First-principles data

r2SCAN predicts that Y$_5$Au in C2/m, monoclinic has a rigidity modulus of 28.4 GPa, an E of 70.6 GPa, a Poisson ratio of 0.24, a calculated density of 5.89 g/cc, a bulk modulus under hydrostatic loading of 45.1 GPa and a universal anisotropy of 0.44.